Task: estimate the LAK on r²SCAN geometries result for an O atom (of a hydroxyl; neighbours Zn at 1.99 Å (which has 4 O), Ga at 2.07 Å (5 O), In at 2.22 Å (3 O); H at 0.970 Å; 0.97 Å from the defect) at interstitial H (charge -1; as a hydroxyl; nearest metals Zn at 2.5 Å, Ga at 2.6 Å, In at 2.7 Å, Zn at 2.8 Å and Ga at 3.0 Å) in low-density a-InGaZnO4 (ρ = 5.53 g/cm³) (remark: such values missed their lab check; a learned potential made the glass; the structure isn't a minimum in HSE06; metals trap two of the electrons, and in HSE06 such forms are almost never as stable as charge +1; includes a lasting rearrangement of the glass).
Answer: oxygen-17 quadrupolar coupling C_Q -6.75 MHz and η_Q 0.24

Q: What does ωB97M-V/SMD//B3LYP-D4 with no outer waters give for the formation of [VF2(H2O)4]⁺ from [VF(H2O)5]²⁺ and F⁻ in water with loss of H2O (remark: this method missed its lab check; the method's mean absolute error on like measurements is 8.1 log units)?
A: The common logarithm of the equilibrium binding constant at 25 °C is 21.8 and the standard Gibbs energy of reaction (Δ_rG°) at 25 °C is -124.6 kJ mol⁻¹.

Q: What does HSE06 on r²SCAN geometries give for a Zn atom (bonded to 4 O; 3.88 Å from the defect) at interstitial H (charge -1; as H on metal; nearest metals Zn at 1.7 Å, In at 1.8 Å, Zn at 2.5 Å, In at 2.8 Å and Zn at 3.3 Å) in In-Zn-O in the amorphous phase (In:Zn at. ratio 1:1) (remark: such values missed their lab check; a learned potential made the glass; usually not the lowest form at this charge)?
A: The ⁶⁷Zn NMR quadrupolar coupling parameter C_Q is -26.1 MHz.

Q: What does CCSD(T)//ωB97X-D3(BJ) give for the gas-phase addition VOCl3 + N2H4 → V(NH2NH)(OH)Cl3 (remark: not checked against measurements)?
A: The enthalpy of reaction at 298 K is 38.1 kJ mol⁻¹.

Task: estimate the ωB97M-V//ωB97X-D3(BJ) result for the appearance of Cl⁺ from gaseous CoClBr2 under electron impact (co-products: CoBr2 + 2 e⁻) (remark: not checked against measurements).
Answer: thermochemical threshold at 0 K 14.64 eV

Q: What does r2SCAN meta-GGA give for a S interstitial defect (S_i) in W (space group Im-3m) (S absorbed from S2 gas into its preferred site, coordinated to 6 W) (remark: not checked against measurements)?
A: The energy of solution ΔE_sol (ZPE not included) is 5.49 eV and the heat of solution with zero-point correction is 5.55 eV.

Q: What does transition-state theory on r²SCAN+rVV10 give for BCl3 adsorbed on non-crystalline SiO2 with 4.1 surface OH groups per square nanometer (1.45 nm² slab cell, gas phase at 10 Pa) (remark: not checked against measurements; one patch of a glass that a learned potential made; the slab has a lower form)?
A: The log10 θ_eq of the intact molecule at 250 °C, neglecting reactions is -5.4.

Task: estimate the optB88-vdW//rev-vdW-DF2 result for the reaction Mo(C6H6)2(g) + 3 (CH3)2NNH2(g) → Mo(s) + 3 CH3NCH2(g) + 9/2 C2H4(g) + 3 HCN(g) (remark: this method missed its lab check, putting depositions too far uphill).
Answer: reaction energy without zero-point or thermal corrections 4.57 eV, free energy of reaction, ΔG_r, at 200 °C and a partial pressure of 1 bar for each gas -1.71 eV, free energy of reaction, ΔG_r, at 300 °C and a partial pressure of 1 bar for each gas -2.87 eV and free energy of reaction, ΔG_r, at 400 °C and a partial pressure of 1 bar for each gas -4.02 eV

Q: What does r2SCAN meta-GGA give for Pca2₁ ZrO2 with Ce on 12.5% of cation sites, the dopants filling neighbouring cation planes one after another along b (zero stress, Zr28Ce4O64 supercell, homogeneous polarization switching via the tetragonal phase) (remark: the same calculation in r2SCAN+rVV10 missed its lab check; real films switch at far lower fields)?
A: The theoretical intrinsic coercivity from the steepest slope of the polarization-reversal path, forward is 6.6 MV/cm and the backward-switching intrinsic E_c, from the steepest gradient of the energy–polarization path is 6.7 MV/cm.

Task: estimate the r2SCAN meta-GGA result for an In atom (bonded to 5 O; 3.20 Å from the defect) at interstitial H (charge +1; as a hydroxyl; nearest metals Ga at 2.3 Å, Ga at 2.4 Å, Ga at 2.6 Å, Zn at 2.7 Å and In at 2.7 Å) in amorphous In-Ga-Zn-O (In:Ga:Zn = 2:2:1) (remark: such values missed their lab check, which had only other elements; a learned potential made the glass).
Answer: ¹¹⁵In quadrupolar coupling constant C_Q 137 MHz and η_Q 0.55

Task: estimate the r²SCAN on r²SCAN+rVV10 geometries result for one NO molecule in hydrogenated amorphous silicon carbonitride (SiCN:H) with 21% H (modelled as Si46N32C26H28) (at one cell's lowest site, centred 2.41 Å from the nearest atom of the undisturbed glass, closest contact O to H 2.35 Å) (remark: not checked against measurements; the glass is a bond-switching model; the search can miss sites where the gas takes an electron or reacts; for the intact gas, which may also react with the glass).
Answer: dissolution energy (referenced to the free gas, negative if favorable) -0.11 eV

Task: estimate the r2SCAN meta-GGA result for interstitial Mg in ScAl7N8 (space group Cm) (an ordered alloy) (remark: a lower state may be missing).
Answer: number of unpaired electrons per defect of charge +2 0.0 and number of unpaired electrons per defect of charge +1 1

Task: estimate the r²SCAN+rVV10 result for the reaction O-H* + Hf(NEtMe)4 → O-Hf(NEtMe)3* + HNEtMe (first ligand exchange) on hydroxylated β-Ga2O3(010) with 5.8 terminal and 5.8 bridging OH/nm² (cell cross-section 1.37 nm² parallel to the surface).
Answer: ZPE(TS) − ZPE(adsorbed state) -0.09 eV, ΔZPE of the transition state relative to the separated reactants -0.08 eV, ΔZPE_ads before reaction 0.02 eV and zero-point correction to ΔE_rxn, from the separated reactants to the separated products 0.04 eV

Task: estimate the r2SCAN meta-GGA result for TiN (space group Fm-3m) (in tension along [221], other stresses relaxed) (remark: past the first instability in r2SCAN).
Answer: ΔV/V_0 at 15% tensile strain 8.4 %, ΔV/V_0 at 17.5% tensile strain 9.9 %, ΔV/V_0 at 20% tensile strain 11.3 %, ΔV/V_0 at 22.5% tensile strain 12.8 %, ΔV/V_0 at 25% tensile strain 14.6 % and ΔV/V_0 at 27.5% tensile strain 16.5 %

Task: estimate the PBEsol ΔSCF on r²SCAN geometries result for Al on Ti's site in rutile TiO2 (space group P42/mnm) (charge -1, atom: O with 1 Al at 1.91 Å and 2 Ti at 1.92 to 1.94 Å, 1.9 Å from the defect) (remark: such values missed their lab check).
Answer: O 1s core-level shift relative to the perfect crystal 0.00 eV

Task: estimate the transition-state theory on rev-vdW-DF2//r²SCAN+rVV10 result for the reaction RuO4 → RuO3* + O* at a full inhibitor layer of iodoethane (bound by EtI → C2H4* + I* + ½ H2; 2.5 per nm²) on bare Ru(0001) (1.57 nm² cell, gas at 10 Pa) (remark: not checked against measurements; from a constrained structure, not a true saddle; the inhibitors move aside, over an unknown barrier; with estimated vibrations).
Answer: log10 of the back-reaction rate constant in s⁻¹ at 250 °C 9.5 and base-10 logarithm of the reactive sticking coefficient, 250 °C 0.0

Q: What does r2SCAN meta-GGA give for charge-compensated Ba-doped tetragonal ZrO2 (P42/nmc) with Ba on 3.12% of cation sites and vacancies on 1.56% of O sites (Zr31BaO63 SQS supercell, one configuration, matched to the polar phase's (111) plane at -1% biaxial strain, own lowest-energy orientation) (remark: not checked against measurements; the tetragonal cell is distorted, and is tetragonal only on average)?
A: The average ion-clamped dielectric constant ε_∞ is 4.99.

Q: What does DFT (PBEsol) give for wurtzite-structure Al0.83Sc0.17N with 2.08% of its cation sites occupied by Lu (no applied stress, one SQS realization with cell contents Al39Sc8LuN48, uniformly poled (one domain)) (remark: the same calculation in r2SCAN+rVV10 missed its lab check)?
A: The piezoelectric strain constant d33 is 12.8 pm/V, the piezoelectric strain constant d31 is -5.0 pm/V, the piezoelectric strain constant d15 is -3.2 pm/V and the d33,f piezo coefficient of a clamped thin film (c-axis direction) is 7.99 pm/V.

Task: estimate the DFT (PBEsol) result for the band of the Ge-Si stretch of SiH3 bonded to Ge (mixed with the motion of the slab's own bonds; one mode per cell) at the reacting site before the step SiH3* → SiH* + H2(g) (at two bonded surface atoms (Ge-SiH3 and Ge-H)) on otherwise H-covered Si(110) (1.3 nm² cell).
Answer: avg. bond length (stretching bonds) 2.391 angstrom

Task: estimate the B2GP-PLYP-D3(BJ)//ωB97X-D3(BJ) result for gaseous Ni(PF3)3 (name: tris(trifluorophosphine)nickel) (remark: not checked against measurements).
Answer: EA_vert 1.42 eV, EA (adiabatic) 1.84 eV and anion VDE 2.33 eV

Q: What does r²SCAN+rVV10 give for O-deficient, Ga-doped monoclinic Hf0.5Zr0.5O2 (P21/c), 6.25% of cation sites holding Ga and 1.56% of O sites empty for charge neutrality (Hf15Zr15Ga2O63 SQS supercell, one configuration, matched to the polar phase's (111) plane at +3% biaxial strain, own lowest-energy orientation)?
A: The Bader charge of Ga (average) is 1.99 e, the Bader charge of Hf (average) is 2.72 e, the Bader charge of Zr (average) is 2.68 e and the Bader charge of O (average) is -1.35 e.

Q: What does HSE06 hybrid DFT give for an Ir interstitial defect (Ir_i) in baddeleyite-type HfO2 (net spin moment: 1 μB for charge 0, 0 μB for charge -1, metastable defect configuration for charge -1) (remark: one charge is never the lowest (negative U))?
A: The configuration coordinate displacement ΔQ for the 0/-1 transition is 3.69 amu^½ Å and the ΔR_max between charge states 0 and -1 is 0.27 angstrom.

Q: What does DD-RSH-CAM give for a Ti interstitial defect (Ti_i) in As2Se3 (space group C2/m) (remark: the guest may have taken a host atom's site; this charge state isn't settled)?
A: The d_min(Ti–Se), q = +4 is 2.50 angstrom, the d_min(Ti–Se), q = +3 is 2.62 angstrom and the d_min(Ti–As), q = +2 is 2.54 angstrom.

Q: What does HSE06 on r²SCAN geometries give for GaN (P63mc) with Si on 6.25% of the N sites (2.7×10²¹ cm⁻³) (periodic array of neutral dopants, at the undoped r2SCAN lattice, no spin-orbit coupling) (remark: not checked against measurements)?
A: The ΔE_C on doping (host-core aligned) is 0.085 eV, the spectral weight retained by the conduction band edge is 82 %, the proportion of the CBM wavefunction residing on Si is 0.9 % and the conduction band edge spin splitting (minority minus majority) is 0.024 eV.

Task: estimate the r²SCAN+rVV10 result for a Cl atom (bonded to 3 Rh of the surface; one of 2 alike) of reacted SOCl2 (split into OS (on Rh) and 2 × Cl (on Rh)) on bare Rh(111) (coverage 1.01 per nm²) (remark: other products may be lower).
Answer: shortest adsorbate–surface Cl–Rh distance 2.41 angstrom, d_max(Cl–Rh_surf) 2.44 angstrom and height z (z = 0 at the top heavy atom of the adsorbate-free surface) 1.9 angstrom

Task: estimate the ωB97M-V//ωB97X-D3(BJ) result for gaseous HfPhCl3 (name: trichloro(phenyl)hafnium).
Answer: C 2p component of the MO emptied upon vertical ionization 93 % and root-mean-square orbital radius r_rms of the electron removed by vertical ionization 2.0 angstrom

Q: What does HSE06-D3(BJ)//r²SCAN+rVV10 give for the reaction SiMe3(NMe2) → SiMe3* + NMe2* (SiMe3(NMe2) = (dimethylamino)trimethylsilane) on bare a-Al2O3 (cell footprint 1.11 nm²) (remark: r2SCAN+rVV10 missed its lab check on barriers; one patch of a glass that a learned potential made)?
A: The surface reaction barrier starting from the adsorbed state is 0.35 eV and the saddle-point energy relative to the isolated reactants is -1.63 eV.

Q: What does r²SCAN + SOC give for Au2GaMg (space group P63/mmc) (crystal structure from r2SCAN)?
A: The Sharvin conductance per unit area through the (0001) plane is 0.344 ×10¹⁵ S/m², the Sharvin conductance per unit area through the (10-10) plane is 0.585 ×10¹⁵ S/m², the Sharvin conductance per unit area through the (11-20) plane is 0.562 ×10¹⁵ S/m² and the Sharvin conductance per unit area through the (10-11) plane is 0.558 ×10¹⁵ S/m².

Task: estimate the r2SCAN meta-GGA result for an O atom (bonded to 2 In and 2 Zn; 3.34 Å from the defect) at interstitial H (charge -1; as H on metal; nearest metals Zn at 1.8 Å, In at 1.9 Å, Zn at 3.0 Å, Zn at 3.1 Å and In at 3.2 Å) in amorphous In-Ga-Zn-O (In:Ga:Zn = 4:2:3) (remark: not checked against measurements; a learned potential made the glass; usually not the lowest form at this charge; without the cell's charged background, about 0.2 eV higher per unit of positive charge; with the core hole its sign may differ).
Answer: initial-state O 1s core-level shift (CLS) from the mean O binding energy in the defect-free film -0.16 eV and initial-state chemical shift of the O 1s XPS binding energy from the same atom's defect-free value -0.08 eV

Q: What does optB88-vdW//rev-vdW-DF2 give for atomic F on F-precovered Ir(111) (13.6 F/nm²) (1.03 nm² of surface per periodic cell) (remark: the same calculation in rev-vdW-DF2 missed its lab check on clean surfaces)?
A: The adsorbate binding energy (negative = attractive) is -3.51 eV and the coverage-induced change in adsorption energy from the clean surface (positive if weaker) is 0.10 eV.

Q: What does DFT-LDA give for perovskite SrTiO3 with 1 Hf for Ti in 4 formula units ((111) film at 0% biaxial strain, space group P1) (remark: not checked against measurements; for one orientation of the dopants)?
A: The strain energy E_strain relative to the zero-stress cell is 1.2 meV per formula unit and the average biaxial stress (+ tensile, − compressive) is 0.1 GPa.

Q: What does scalar-relativistic r²SCAN give for a neutral Sb atom interacting with a neutral W atom in vacuum (putative electronic ground state)?
A: The energy difference ΔE between the second-lowest and lowest electronic configurations found at a separation of 0.4 Å is 0.21 eV, the energy difference ΔE between the second-lowest and lowest electronic configurations found at a separation of 1.2 Å is 0.62 eV, the energy difference ΔE between the second-lowest and lowest electronic configurations found at a separation of 1.3 Å is 0.40 eV, the energy difference ΔE between the second-lowest and lowest electronic configurations found at a separation of 1.4 Å is 0.93 eV, the energy difference ΔE between the second-lowest and lowest electronic configurations found at a separation of 1.5 Å is 0.42 eV and the energy difference ΔE between the second-lowest and lowest electronic configurations found at a separation of 1.6 Å is 0.99 eV.